Computed values

* gallium bismuth antimonide Ga8Bi3Sb5 (P-4, no. 81): r2SCAN+rVV10 cell volume per atom 30 Å^3/atom